Calculated properties

When the Nb-Sr pair (Nb_Zr–Sr_Zr) in monoclinic O2Zr (space group P2_1/c, monoclinic) (charge -2, spin 1/2, about C1 symmetry, nucleus: Zr with 7 O at 1.99 to 2.31 Å, 3.92 Å from the atom with the most spin) is calculated with PBEsol on HSE06 geometries (remark: not checked against measurements), the quadrupole coupling eQVzz/h of ⁹¹Zr is -35.1 MHz.
When the La-N pair (La_Hf–N_O) in ordered Hf0.5Zr0.5O2 (space group Pc, monoclinic) (polar orthorhombic phase, Hf and Zr in alternate (001) planes, charge +1, spin 1/2, on the O site with 2 Hf and 2 Zr at a mean 2.19 Å, about C1 symmetry, nucleus: Zr with 7 O at 2.00 to 2.38 Å and 1 N at 2.15 Å, 2.15 Å from the atom with the most spin) is calculated with PBEsol on HSE06 geometries (remark: this charge is never the stable one), the quadrupole coupling eQVzz/h of ⁹¹Zr is 49.8 MHz and the net spin on the atom (in its Voronoi cell) is -0.003 electrons.